Simulation summary

Formula & Space group & Case & Theory & Result \\
\hline
AlIn$_2$ScO$_6$ & R3 & - & MACE-MPA-0+D3(BJ) (machine-learned potential) & bulk modulus 176 GPa \\
ZrTe$_2$ & P-3m1 & +1.5% biaxial strain in the (0001) plane & PBE+D3(BJ) & lowest optical phonon at the zone centre (negative if imaginary) 100.7 cm⁻¹ \\